Calculated properties

According to WC, In2Ca (R-3m) has a formation energy of -0.3 eV per atom.
At the MACE-MPA-0 (machine-learned potential) level, Pt4Ca5 (C2/m) shows a formation energy of -0.9 eV per atom.
According to GGA-PBEsol, Ga5N2Sb3 (R3m) has a formation energy of 0.2 eV per atom.
According to RPA@r²SCAN, MnTiSb (P4/nmm) has a formation energy of -0.4 eV per atom.
At the AM05 level, MnScLi2Se4 (P2/m) (remark: doubtful: it includes the strain energy of another functional's geometry) shows a formation energy of -1.2 eV per atom.
At the GGA-PBEsol level, MgHg3SeTe3 (P3m1) shows a formation energy of -0.3 eV per atom.
At the GGA-PBEsol level, SnTe3 (P4/mmm) shows a formation energy of -0.1 eV per atom.
According to HSE, PtAlIn (P4/nmm) has a formation energy of -0.8 eV per atom.
At the DFT-LDA level, ZnCdMg3SeTe4 (Cm) (remark: doubtful: it includes the strain energy of another functional's geometry) shows a formation energy of -0.7 eV per atom.
At the r²SCAN level, InSb2Se (P-1) shows a formation energy of -0.3 eV per atom.
At the HSE level, Ru4K2As3P (Amm2) shows a formation energy of -0.6 eV per atom.
At the HSE level, BiGaPt2Hf2 (P-4m2) shows a formation energy of -1.0 eV per atom.